DFT results

[HSE06 ΔSCF on r2SCAN+rVV10 geometries] fluorinated monoclinic HfO2(-111), with 18.3 F per nm², surface Hf atom (bonded to 3 O and 4 F, and to S of the adsorbate; 2.1 Å below the adsorbate-free surface's top heavy atom) beside intact adsorbed H2S, coverage 0.76 per nm² (remark: its lab check passed, but had no case like this; the surface is metastable, as it has a lower form; a bond of the surface opens; less sure for a transition metal in a compound): Hf 4f7/2 core-level shift with respect to the substrate line = 0.98 eV